Crystal, Symmetry, System, Functional, Remark, ZPL position for electron capture by a center of charge +2 [eV], Franck–Condon shift for electron capture at charge +2 [eV], Mean phonon energy of the q → q − 1 electron-capture transition with q = +2 [meV], Emission maximum assuming radiative electron capture by a center of charge +2 [eV], PL band width W(300 K) for electron capture by the +2 state [eV]
tetragonal GaAlSb2, P-4m2, antimony on the aluminum site, r2SCAN+rVV10 with HSE06 band edges, further charges may be stable, 0.72, 0.11, 22, 0.61, 0.18